* pair of neutral Mo and Ir atoms in vacuum, lowest electronic state found, relative to the separate atoms: scalar-relativistic Hartree-Fock (remark: not checked against measurements) interatomic potential energy U(r) at r = 0.8 Å 668.8 eV, interatomic potential energy U(r) at r = 0.9 Å 396.8 eV, interatomic potential energy U(r) at r = 1 Å 238.9 eV
* pair of neutral Xe and Cs atoms in vacuum, lowest electronic state found, relative to the separate atoms: scalar-relativistic CCSD(T) (remark: not checked against measurements) interatomic potential energy U(r) at r = 4 Å 0.047 eV
* pair of neutral B and Ba atoms in vacuum, lowest electronic state found, relative to the separate atoms: scalar-relativistic MP2 (remark: not checked against measurements) interatomic potential energy U(r) at r = 0.15 Å 9154.8 eV, interatomic potential energy U(r) at r = 0.2 Å 5310.3 eV, interatomic potential energy U(r) at r = 0.25 Å 3295.9 eV, interatomic potential energy U(r) at r = 0.3 Å 2173.6 eV, interatomic potential energy U(r) at r = 0.35 Å 1515.8 eV, interatomic potential energy U(r) at r = 0.4 Å 1102.3 eV
* an isolated pair of neutral Cu and Sr atoms, lowest electronic state found, relative to the separate atoms: scalar-relativistic LDA (remark: not checked against measurements) interatomic potential energy U(r) at r = 0.25 Å 11137.1 eV, interatomic potential energy U(r) at r = 0.3 Å 7233.9 eV, interatomic potential energy U(r) at r = 0.35 Å 4811.3 eV, interatomic potential energy U(r) at r = 0.4 Å 3354.7 eV, interatomic potential energy U(r) at r = 0.45 Å 2399.0 eV, interatomic potential energy U(r) at r = 0.5 Å 1746.7 eV
* pair of neutral Ar and Cr atoms in vacuum, lowest electronic state found, relative to the separate atoms: scalar-relativistic Hartree-Fock (remark: not checked against measurements) interatomic potential energy U(r) at r = 0.2 Å 8303.1 eV, interatomic potential energy U(r) at r = 0.25 Å 5265.5 eV, interatomic potential energy U(r) at r = 0.3 Å 3453.9 eV, interatomic potential energy U(r) at r = 0.35 Å 2357.7 eV, interatomic potential energy U(r) at r = 0.4 Å 1654.6 eV, interatomic potential energy U(r) at r = 0.45 Å 1192.3 eV
* an isolated pair of neutral C and Hg atoms, lowest electronic state found, relative to the separate atoms: scalar-relativistic r2SCAN (remark: not checked against measurements) interatomic potential energy U(r) at r = 0.5 Å 771.9 eV, interatomic potential energy U(r) at r = 0.6 Å 434.4 eV, interatomic potential energy U(r) at r = 0.7 Å 249.0 eV, interatomic potential energy U(r) at r = 0.8 Å 146.4 eV, interatomic potential energy U(r) at r = 0.9 Å 88.42 eV, interatomic potential energy U(r) at r = 1 Å 54.42 eV
* pair of neutral Tl and Pb atoms in vacuum, lowest electronic state found, relative to the separate atoms: scalar-relativistic PBE0 (remark: not checked against measurements) interatomic potential energy U(r) at r = 0.45 Å 8520.9 eV, interatomic potential energy U(r) at r = 0.5 Å 5971.9 eV, interatomic potential energy U(r) at r = 0.6 Å 3197.7 eV, interatomic potential energy U(r) at r = 0.7 Å 1838.5 eV, interatomic potential energy U(r) at r = 0.8 Å 1097.9 eV, interatomic potential energy U(r) at r = 0.9 Å 677.3 eV
* pair of neutral C and Fe atoms in vacuum, lowest electronic state found, relative to the separate atoms: scalar-relativistic LDA (remark: not checked against measurements) interatomic potential energy U(r) at r = 0.35 Å 892.4 eV, interatomic potential energy U(r) at r = 0.4 Å 637.3 eV, interatomic potential energy U(r) at r = 0.45 Å 462.7 eV, interatomic potential energy U(r) at r = 0.5 Å 335.7 eV, interatomic potential energy U(r) at r = 0.6 Å 174.9 eV, interatomic potential energy U(r) at r = 0.7 Å 90.02 eV
* an isolated pair of neutral V and Re atoms, lowest electronic state found, relative to the separate atoms: scalar-relativistic LDA (remark: not checked against measurements; lacks spin-orbit coupling, which matters here) interatomic potential energy U(r) at r = 1.6 Å -4.483 eV, interatomic potential energy U(r) at r = 1.8 Å -6.413 eV
* pair of neutral Si and Cl atoms in vacuum, lowest electronic state found, relative to the separate atoms: scalar-relativistic MP2 (remark: not checked against measurements) interatomic potential energy U(r) at r = 1.5 Å 2.479 eV, interatomic potential energy U(r) at r = 1.6 Å -0.622 eV, interatomic potential energy U(r) at r = 1.8 Å -3.595 eV
* pair of neutral Cu and Sn atoms in vacuum, lowest electronic state found, relative to the separate atoms: scalar-relativistic PBE0 (remark: not checked against measurements) interatomic potential energy U(r) at r = 0.7 Å 666.8 eV, interatomic potential energy U(r) at r = 0.8 Å 409.1 eV, interatomic potential energy U(r) at r = 0.9 Å 257.8 eV, interatomic potential energy U(r) at r = 1 Å 162.2 eV, interatomic potential energy U(r) at r = 1.1 Å 100.4 eV, interatomic potential energy U(r) at r = 1.2 Å 62.34 eV
* an isolated pair of neutral Al and Ag atoms, lowest electronic state found, relative to the separate atoms: scalar-relativistic ωB97M-V (remark: not checked against measurements) interatomic potential energy U(r) at r = 0.2 Å 10961.5 eV, interatomic potential energy U(r) at r = 0.25 Å 6727.9 eV, interatomic potential energy U(r) at r = 0.3 Å 4435.5 eV, interatomic potential energy U(r) at r = 0.35 Å 3094.8 eV, interatomic potential energy U(r) at r = 0.4 Å 2203.3 eV, interatomic potential energy U(r) at r = 0.45 Å 1581.1 eV
* pair of neutral Ne and Zn atoms in vacuum, lowest electronic state found, relative to the separate atoms: scalar-relativistic LDA (remark: not checked against measurements) interatomic potential energy U(r) at r = 2.8 Å -0.007 eV, interatomic potential energy U(r) at r = 3 Å -0.023 eV
* an isolated pair of neutral Na and S atoms, lowest electronic state found, relative to the separate atoms: scalar-relativistic MP2 (remark: not checked against measurements) interatomic potential energy U(r) at r = 0.9 Å 62.89 eV, interatomic potential energy U(r) at r = 1 Å 41.56 eV, interatomic potential energy U(r) at r = 1.1 Å 28.43 eV, interatomic potential energy U(r) at r = 1.2 Å 19.89 eV, interatomic potential energy U(r) at r = 1.3 Å 13.96 eV, interatomic potential energy U(r) at r = 1.4 Å 9.540 eV
* pair of neutral Na and W atoms in vacuum, lowest electronic state found, relative to the separate atoms: scalar-relativistic r2SCAN (remark: not checked against measurements) interatomic potential energy U(r) at r = 0.6 Å 644.6 eV, interatomic potential energy U(r) at r = 0.7 Å 369.1 eV, interatomic potential energy U(r) at r = 0.8 Å 224.9 eV
* an isolated pair of neutral Al and K atoms, lowest electronic state found, relative to the separate atoms: scalar-relativistic Hartree-Fock (remark: not checked against measurements) interatomic potential energy U(r) at r = 0.125 Å 12280.1 eV, interatomic potential energy U(r) at r = 0.15 Å 8958.7 eV, interatomic potential energy U(r) at r = 0.2 Å 5171.7 eV, interatomic potential energy U(r) at r = 0.25 Å 3251.6 eV, interatomic potential energy U(r) at r = 0.3 Å 2205.6 eV, interatomic potential energy U(r) at r = 0.35 Å 1596.6 eV
* pair of neutral He and Be atoms in vacuum, lowest electronic state found, relative to the separate atoms: scalar-relativistic r2SCAN (remark: not checked against measurements) interatomic potential energy U(r) at r = 2 Å 0.560 eV, interatomic potential energy U(r) at r = 2.2 Å 0.363 eV, interatomic potential energy U(r) at r = 2.4 Å 0.230 eV, interatomic potential energy U(r) at r = 2.6 Å 0.143 eV, interatomic potential energy U(r) at r = 2.8 Å 0.089 eV, interatomic potential energy U(r) at r = 3 Å 0.056 eV
* pair of neutral N and Te atoms in vacuum, lowest electronic state found, relative to the separate atoms: scalar-relativistic MP2 (remark: not checked against measurements) interatomic potential energy U(r) at r = 0.45 Å 1035.6 eV, interatomic potential energy U(r) at r = 0.5 Å 769.0 eV, interatomic potential energy U(r) at r = 0.6 Å 436.7 eV, interatomic potential energy U(r) at r = 0.7 Å 260.4 eV, interatomic potential energy U(r) at r = 0.8 Å 162.7 eV, interatomic potential energy U(r) at r = 0.9 Å 104.2 eV
* pair of neutral Cr and Sn atoms in vacuum, lowest electronic state found, relative to the separate atoms: scalar-relativistic CCSD(T) (remark: not checked against measurements) interatomic potential energy U(r) at r = 0.7 Å 606.1 eV, interatomic potential energy U(r) at r = 0.8 Å 370.9 eV, interatomic potential energy U(r) at r = 0.9 Å 240.1 eV, interatomic potential energy U(r) at r = 1 Å 160.4 eV, interatomic potential energy U(r) at r = 1.1 Å 106.9 eV, interatomic potential energy U(r) at r = 1.2 Å 71.16 eV
* an isolated pair of neutral Mo and Hf atoms, lowest electronic state found, relative to the separate atoms: scalar-relativistic PBE0 (remark: not checked against measurements) interatomic potential energy U(r) at r = 0.8 Å 591.9 eV, interatomic potential energy U(r) at r = 0.9 Å 349.9 eV, interatomic potential energy U(r) at r = 1 Å 208.5 eV
* pair of neutral N and Hf atoms in vacuum, lowest electronic state found, relative to the separate atoms: scalar-relativistic CCSD(T) (remark: not checked against measurements) interatomic potential energy U(r) at r = 0.5 Å 750.3 eV, interatomic potential energy U(r) at r = 0.6 Å 413.2 eV, interatomic potential energy U(r) at r = 0.7 Å 232.1 eV
* pair of neutral C and Cl atoms in vacuum, lowest electronic state found, relative to the separate atoms: scalar-relativistic CCSD(T) (remark: not checked against measurements) interatomic potential energy U(r) at r = 0.8 Å 68.05 eV, interatomic potential energy U(r) at r = 0.9 Å 37.94 eV, interatomic potential energy U(r) at r = 1 Å 19.64 eV, interatomic potential energy U(r) at r = 1.1 Å 8.824 eV, interatomic potential energy U(r) at r = 1.2 Å 2.567 eV, interatomic potential energy U(r) at r = 1.3 Å -0.946 eV
* pair of neutral Re and Pb atoms in vacuum, lowest electronic state found, relative to the separate atoms: scalar-relativistic MP2 (remark: not checked against measurements; lacks spin-orbit coupling, which matters here) interatomic potential energy U(r) at r = 1.2 Å 150.9 eV, interatomic potential energy U(r) at r = 1.3 Å 99.57 eV, interatomic potential energy U(r) at r = 1.4 Å 66.02 eV, interatomic potential energy U(r) at r = 1.6 Å 28.93 eV, interatomic potential energy U(r) at r = 1.8 Å 11.86 eV, interatomic potential energy U(r) at r = 2 Å 4.037 eV
* an isolated pair of neutral S and Co atoms, lowest electronic state found, relative to the separate atoms: scalar-relativistic Hartree-Fock (remark: not checked against measurements) interatomic potential energy U(r) at r = 1.1 Å 39.42 eV, interatomic potential energy U(r) at r = 1.2 Å 26.15 eV, interatomic potential energy U(r) at r = 1.3 Å 16.97 eV, interatomic potential energy U(r) at r = 1.4 Å 10.78 eV, interatomic potential energy U(r) at r = 1.5 Å 6.584 eV, interatomic potential energy U(r) at r = 1.6 Å 3.748 eV